A neutral O vacancy in HfZrN2O (space group I4mm) (25-atom cell) was studied in r2SCAN, where its mean outward displacement of first-shell atoms from the defect site equals -0.070 Å and its largest displacement magnitude among host-lattice atoms equals 0.127 Å.
Within PBEsol, a neutral barium-site vacancy in Co4La2Ba2O11 (space group Pmmm) (38-atom host supercell) is found to have a mean outward displacement of first-shell atoms from the defect site of -0.011 Å and a largest displacement magnitude among host-lattice atoms of 0.101 Å.
Within r2SCAN, a neutral Ag-on-Mg antisite in Ba3MgAg2 (space group P4/mmm) (24-atom cell) is found to have a mean outward displacement of first-shell atoms from the defect site of -0.042 Å and a largest displacement magnitude among host-lattice atoms of 0.092 Å.
Within r2SCAN, a neutral nitrogen-site vacancy (next to 3 Ge and 1 Si) in HfGe3Si2N8 (space group R3m) (28-atom host supercell) is found to have a mean outward displacement of first-shell atoms from the defect site of 0.030 Å and a largest displacement magnitude among host-lattice atoms of 0.061 Å.
Within r2SCAN, a neutral aluminum-on-indium antisite in ordered In0.5Al0.5P0.75As0.25 (space group Cmm2) (32-atom host supercell) is found to have a mean outward displacement of first-shell atoms from the defect site of -0.142 Å and a largest displacement magnitude among host-lattice atoms of 0.144 Å.
Within r2SCAN, a neutral Y vacancy in YSO (space group Cmce) (36-atom cell) is found to have a mean outward displacement of first-shell atoms from the defect site of 0.240 Å and a largest displacement magnitude among host-lattice atoms of 0.263 Å.
A neutral antimony-site vacancy in ordered GaAs0.6Sb0.4 (space group Cm) (30-atom host supercell) was studied in r2SCAN, where its mean outward displacement of first-shell atoms from the defect site equals -0.261 Å and its largest displacement magnitude among host-lattice atoms equals 0.738 Å.
Within r2SCAN, a neutral tantalum-site vacancy (site 1 of 2) in ordered Ta0.5Nb0.5N (space group P-62m) (36-atom host supercell) is found to have a mean outward displacement of first-shell atoms from the defect site of 0.124 Å and a largest displacement magnitude among host-lattice atoms of 0.158 Å.
Within r2SCAN, a neutral sulfur-site vacancy (site 1 of 2) in ordered CdS0.5Se0.5 (space group P-1) (36-atom host supercell) is found to have a mean outward displacement of first-shell atoms from the defect site of 0.157 Å and a largest displacement magnitude among host-lattice atoms of 0.200 Å.
A neutral zinc-on-tellurium antisite (site 3 of 6) in Zn5HgTe6 (space group P3m1) (36-atom host supercell) was studied in r2SCAN, where its mean outward displacement of first-shell atoms from the defect site equals -0.088 Å and its largest displacement magnitude among host-lattice atoms equals 0.095 Å.
A neutral yttrium-site vacancy (next to 5 Au and 2 Pt) in Au3PtY4 (space group Pmm2) (32-atom host supercell) was studied in r2SCAN, where its mean outward displacement of first-shell atoms from the defect site equals 0.037 Å and its largest displacement magnitude among host-lattice atoms equals 0.140 Å.
A neutral tantalum-on-niobium antisite in NbTa4Ti2 (space group P-1) (35-atom host supercell) was studied in r2SCAN, where its mean outward displacement of first-shell atoms from the defect site equals 0.013 Å and its largest displacement magnitude among host-lattice atoms equals 0.026 Å.
Within r2SCAN, a neutral gallium-site vacancy (5-fold site) in Ga3Zn4Ba2Si (space group P-4m2) (30-atom host supercell) is found to have a mean outward displacement of first-shell atoms from the defect site of 0.308 Å and a largest displacement magnitude among host-lattice atoms of 0.315 Å.
Within r2SCAN, a neutral platinum-on-aluminum antisite in AlCuPt2 (space group P4/mmm) (32-atom host supercell) is found to have a mean outward displacement of first-shell atoms from the defect site of 0.028 Å and a largest displacement magnitude among host-lattice atoms of 0.080 Å.
Within r2SCAN, a neutral Pb vacancy (site 1 of 3) in Pb3Cd3S4Se2 (space group Cm) (36-atom cell) is found to have a mean outward displacement of first-shell atoms from the defect site of 0.019 Å and a largest displacement magnitude among host-lattice atoms of 0.667 Å.
Within r2SCAN, a neutral titanium-site vacancy in Pd5TiSb (space group P4/mmm) (28-atom host supercell) is found to have a mean outward displacement of first-shell atoms from the defect site of 0.003 Å and a largest displacement magnitude among host-lattice atoms of 0.028 Å.